Calculated properties

crystal	symmetry	system	theory	result
orthorhombic As3 Co2 Ni2 P1	Pmm2, no. 25	external pressure of 5 GPa	PBEsol	a-axis lattice constant 3.488 Å; cell length b 4.879 Å; c lattice constant 6.007 Å; ρ 7.974 g/cm^3; ⟨d_NN⟩ 2.308 Å; smallest first-neighbour distance of nickel 2.326 Å
monoclinic Al1 Ga2 In1 O8 Zn2	Pm, no. 6	-	PBEsol	a-axis lattice constant 5.602 Å; cell length b 3.208 Å; c lattice constant 8.733 Å; ρ 5.841 g/cm^3; ⟨d_NN⟩ 1.940 Å; interaxial angle β in the conventional cell 102.0 °
trigonal Ge1 Sn2	P-3m1, no. 164	external pressure of 3 GPa	PBE	a-axis lattice constant 4.399 Å; c lattice constant 10.81 Å; ρ 5.681 g/cm^3; ⟨d_NN⟩ 2.645 Å; smallest first-neighbour distance of germanium 2.631 Å; maximum distance from Ge to its first-shell neighbors 2.672 Å
Ta2AsP	Imm2	-2% biaxial strain in the (001) plane	r2SCAN	a-axis lattice constant 3.298 Å; cell length b 3.334 Å; c lattice constant 11.81 Å; ρ 11.97 g/cm^3; ⟨d_NN⟩ 2.532 Å; smallest first-neighbour distance of arsenic 2.575 Å
monoclinic Al1 Ga2 In1 O6	Cm, no. 8	-	PBEsol	a-axis lattice constant 12.52 Å; cell length b 3.115 Å; c lattice constant 5.882 Å; ρ 5.595 g/cm^3; ⟨d_NN⟩ 1.859 Å; interaxial angle β in the conventional cell 102.6 °
monoclinic Ge1 O8 Si3	P2/m, no. 10	+1% [100] uniaxial strain	PBEsol	a-axis lattice constant 4.290 Å; cell length b 2.730 Å; c lattice constant 8.482 Å; ρ 4.763 g/cm^3; ⟨d_NN⟩ 1.792 Å; smallest first-neighbour distance of silicon 1.773 Å
ZrTi3O8	P2	at 10 GPa	PBEsol	a-axis lattice constant 4.676 Å; cell length b 5.325 Å; c lattice constant 4.861 Å; ρ 4.983 g/cm^3; ⟨d_NN⟩ 1.869 Å; smallest first-neighbour distance of zirconium 1.991 Å
trigonal Al2 C2 Cr3 Ti1	P3m1, no. 156	+3% [11-20] uniaxial strain	PBEsol	a-axis lattice constant 2.878 Å; c lattice constant 12.72 Å; ρ 5.045 g/cm^3; ⟨d_NN⟩ 2.129 Å; smallest first-neighbour distance of carbon 1.937 Å; maximum distance from C to its first-shell neighbors 2.074 Å